Calculated properties

compound; symmetry; case; method; remark; result
aqueous cleavage of the Si-Si bond of SiH3-SiH3 (a cluster model of silicon) by acid hydrolysis with H3O⁺; -; 3 more waters included explicitly, 1 mol dm⁻³ etchant, proceeds directly with no adduct; ωB97M-V/C-PCM//B3LYP-D4; "this method missed its lab check; probably too high, as the hydronium must stay beside the bond"; "reactant-complex free energy at 25 °C, referenced to the free reactants 40.7 kJ mol⁻¹; G(TS) − G(separated reactants) at 25 °C for forming Si-O, breaking Si-Si and transferring 2 H 177.3 kJ mol⁻¹; ΔG(separated reactants → product complex) at 25 °C -28.2 kJ mol⁻¹"
e + IrCl2Br → Br + IrCl2+ + 2e (dissociative ionization, gas phase); -; -; CCSD(T)//ωB97X-D3(BJ); not checked against measurements; thermochemical reaction threshold ΔE(0 K) 11.94 eV
the gas-phase reaction SiH2(NEt2)2 + H2O → SiH(NEt2)2(OH) + H2; -; -; transition-state theory on CCSD(T)//PBE0-D3(BJ); "not checked against measurements; the barrier from the reactants' complex may be much higher"; "base-10 logarithm of the per-molecule reaction rate in s⁻¹ at 200 °C and p(co-reactant) = 100 Pa -12.3; base-10 logarithm of the per-molecule reaction rate in s⁻¹ at 300 °C and p(co-reactant) = 100 Pa -9.9; base-10 logarithm of the per-molecule reaction rate in s⁻¹ at 400 °C and p(co-reactant) = 100 Pa -8.2"
a-Si3N4 with 4.3 NH2/nm² and 4.3 NH/nm²; -; "Mo(CO)6 adsorbed on a full inhibitor layer of butanoic acid (bound by nPrCOOH + NH2* → C4H7O2* + NH3; 4.3 per nm²), less one molecule per cell,, 1.16 nm² supercell"; r2SCAN+rVV10; "not checked against measurements; one patch of a glass that a learned potential made; the slab has a lower form"; E_ads of the molecule (negative = bound) -0.65 eV
an O vacancy near the interface of amorphous SiO2 on amorphous InGaZnO4; -; 0.3 Å into the amorphous SiO2 from interface 1, at a site bonded to 1 In + 1 Si + 1 Zn; HISS; "one site in one model; one charge is only metastable; a nearby site is lower; a lower state of another sort isn't counted; not converged with the cell's size; the same calculation in HSE06 missed its lab check"; ε(+2/+1) − E_VBM, a-InGaZnO4 3.62 eV
uncovered (110) face of tungsten; -; reacted BCl3 (split into BCl (on W) and 2 × Cl (on W)), coverage = 0.88/nm2; r2SCAN on r2SCAN+rVV10 geometries; other products may be lower; work function Φ of the adsorbate/substrate system 4.99 eV
binding of Cl⁻ to [PtCl3(H2O)]⁻ in water to give [PtCl4]²⁻ and H2O; -; -; DLPNO-CCSD(T)/CBS//B3LYP-D4 plus ωB97M-V/SMD solvation with no outer waters; "the same calculation in ωB97M-V/SMD missed its lab check; the method's mean absolute error on like measurements is 9.5 log units"; log10 of the association constant at 25 °C 7.2
rutile F2Mg; P42/mnm, no. 136; Zn interstitial; DD-RSH-CAM; "a lower state may be missing; the guest may have taken a host atom's site; this method missed its lab check on levels"; emission FWHM at 300 K for hole capture in charge state +1 1.09 eV
orthorhombic AsCuPtS2; Cmc21, no. 36; r2SCAN-relaxed structure, a < c < b; r2SCAN + Boltzmann transport with a constant relaxation time; "this method missed its lab check on Hall coefficients for a constant mean free path; its Fermi surface is small, so slight doping could change this greatly; it has a gap, or nearly one, in some functional, so may be no metal"; "ordinary low-field Hall coefficient R_H for B ∥ a at 295 K (negative for electrons) -491 ×10⁻¹⁰ m³/C; low-field ordinary Hall constant at 295 K for a field applied along the b direction (positive if hole-like) -202 ×10⁻¹⁰ m³/C; initial slope dρ_H/dB of the ordinary Hall resistivity at 295 K for B ∥ c (negative if electron-like) -115 ×10⁻¹⁰ m³/C; directionally averaged low-field Hall coefficient R_0 at T = 295 K -269 ×10⁻¹⁰ m³/C"
adsorbed SO2 on the Si0.5Ge0.5(100)-2×1 surface with singly H-terminated dimers (one H per dimer atom); -; intact molecule, surface coverage 0.82 nm^-2; r2SCAN+rVV10; one random arrangement of the alloy; "shortest nonbonded distance from S of the adsorbed species to H of the substrate surface 2.44 angstrom; largest change in d(S–O) from the free to the adsorbed molecule 0.009 angstrom"
amorphous 2:1:1 indium-gallium-zinc oxide; -; "O atom (of a hydroxyl; neighbours Zn at 2.05 Å (which has 5 O), Zn at 2.11 Å (5 O), In at 2.23 Å (5 O); H at 0.976 Å; 0.98 Å from the defect) at interstitial H (charge -1; as a hydroxyl; nearest metals Zn at 2.5 Å, Zn at 2.6 Å, Ga at 2.7 Å, In at 2.8 Å and Ga at 3.0 Å)"; r2SCAN ΔSCF; "a learned potential made the glass; the structure isn't a minimum in HSE06; metals trap two of the electrons, and in HSE06 such forms are almost never as stable as charge +1; includes a lasting rearrangement of the glass; without the cell's charged background, about 0.2 eV higher per unit of positive charge"; core-electron binding energy shift ΔCEBE of O 1s from the O mean in the defect-free film 0.97 eV
ZnO (P63mc) with La on 6.25% of the Zn sites (2.6×10²¹ cm⁻³); -; periodic array of neutral dopants, at the undoped r2SCAN lattice, no spin-orbit coupling; r2SCAN; not checked against measurements; number of free electrons donated by each dopant atom 1
4H-CSi; -; B dopant on a C site, 4H polytype, charge 0, spin 1/2, on the quasi-cubic site of C, about C1 symmetry, nucleus: Si with 3 C at 1.89 to 1.90 Å and 1 B at 1.92 Å, 1.92 Å from the atom with the most spin, mean of 2 alike; DD-PBE0 on HSE06 geometries; -; atomic spin population (Voronoi partitioning) 0.003 electrons
2×1-reconstructed Si(100) with both atoms of each dimer terminated by one H apiece; -; methoxo(methyl)bis(methylcyclopentadienyl)hafnium adsorbed, 1.18 nm² supercell; optB88-vdW//r2SCAN+rVV10; not checked against measurements; E_ads of the molecule (negative = bound) -0.91 eV
gas-phase fragmentation [Mo(CO)(N2)]⁺ → [Mo(N2)]⁺ + CO; -; -; ωB97M-V//ωB97X-D3(BJ); not checked against measurements; ΔE of dissociation at 0 K 1.20 eV
antipolar o-Hf0.5Zr0.5O2 (010) film (Pbca, freestanding, 4 cation layers thick); -; indexed with a = 10.0 Å, b = 5.2 Å, c = 5.1 Å, alternating Hf/Zr layers, no adsorbates; LDA on r2SCAN+rVV10 geometries; not checked against measurements; "surface energy per unit area (mean of both faces) 1.87 J m⁻²; energy above the bulk monoclinic (P21/c) polymorph 767.7 meV per cation; bulk energy of the parent phase with respect to monoclinic P21/c bulk 26.8 meV per cation; absolute vacuum-level difference between the two surfaces 0.00 eV"
cubic SeZn; F-43m, no. 216; shear displacement of 1/6[11-2] across the (111) slip plane, glide-set slip next to an existing ISF, twinning path; HSE06 on r2SCAN geometries; not checked against measurements; "unstable stacking energy measured from the perfect lattice, with relaxation only perpendicular to the slip plane 715 mJ/m²; generalized stacking fault energy (GSFE) at the end of the slip path, referenced to the perfect crystal, relaxed only normal to the fault plane 11.5 mJ/m²"
rhombohedral Rh3Te8; R-3, no. 148; r2SCAN-optimized geometry; r2SCAN with spin–orbit coupling; without dispersion, so weakly bound layers or chains may lie too far apart; "ballistic conductance per unit area across the (0001) plane 0.101 ×10¹⁵ S/m²; ballistic conductance per unit area across the (10-10) plane 0.227 ×10¹⁵ S/m²; ballistic conductance per unit area across the (11-20) plane 0.226 ×10¹⁵ S/m²; ballistic conductance per unit area across the (10-11) plane 0.196 ×10¹⁵ S/m²"
amorphous InGaZnO4 of low density (5.24 g/cm³); -; "O atom (bonded to 4 In; to 3 In without the defect; 3.18 Å from the defect) at an O vacancy (charge 0; the missing O was bonded to 1 In, 1 Ga and 1 Zn; nearest metals Zn at 1.6 Å, Ga at 1.8 Å, In at 2.5 Å, Zn at 2.6 Å and In at 3.1 Å)"; r2SCAN; "such values missed their lab check; a learned potential made the glass"; "electric quadrupole coupling constant C_Q of the O-17 nucleus -3.84 MHz; η (EFG) 0.42"
substitutional defect Sn_Se in an unsupported 1T-PtSe2 sheet one monolayer thick; -; -; r2SCAN+rVV10; "a lower bound, as the guest's own compounds aren't counted; not checked against measurements"; "formation energy E_f of the neutral defect in the Pt-rich limit, relative to alpha-Sn 0.99 eV; formation energy E_f of the neutral defect in the Se-rich limit, relative to alpha-Sn 1.52 eV"
gaseous YH(NHMe)2; -; name: hydridobis(methylamido)yttrium; B2GP-PLYP-D3(BJ)//ωB97X-D3(BJ); not checked against measurements; "vertical IE 8.31 eV; adiabatic ionization potential 7.65 eV; EA_adiab 0.40 eV; anion vertical detachment energy 0.67 eV"
ligand-exchange equilibrium [In(H2O)6]³⁺ + C5H10NO2S⁻ ⇄ [In(C5H10NO2S)(H2O)4]²⁺ + 2 H2O in aqueous medium; -; ligand, in any protonation state: L-methioninate; ωB97M-V/C-PCM//B3LYP-D4 with no outer waters; the same calculation in ωB97M-V/SMD missed its lab check; log10 of the association constant at 25 °C 29.4
hydroxylated monoclinic HfO2(-111) with terminal and bridging OH densities of 2.3 and 2.3 nm⁻² respectively; -; "band of the skeletal bend at C bonded to C and three F (mixed with the skeletal bend at C bonded to C and two O; the highest in wavenumber of 4 such; one mode per cell) at the reacting site after the step OH* + CF3COOH → O2CCF3* + H2O, cell area 1.3 nm²"; r2SCAN+rVV10; "such values missed their lab check in r2SCAN+rVV10; the product may have lower forms"; "harmonic wavenumber 720 cm^-1; harmonic vibrational frequency upon H-to-D isotopic substitution 720 cm^-1"
the gas-phase protolysis TiCl4 + CH3OH → Ti(CH3O)Cl3 + HCl; -; -; ωB97M-V//ωB97X-D3(BJ); -; "Eckart tunnelling factor κ at 100 °C for the highest TS 1.6; Eckart tunnelling factor κ at 200 °C for the highest TS 1.3; Eckart tunnelling factor κ at 300 °C for the highest TS 1.2; Eckart tunnelling factor κ at 400 °C for the highest TS 1.2"